Simulation summary

compound  space group  case  theory  calculated lowest direct band-gap energy E_dir [eV]
BrClLuO₂Sc  Pmm2  -  r2SCAN+D3(BJ)  4.040
Br₅ILi₂Te  Cm  +1% uniaxial strain along [100]  ωB97X  6.707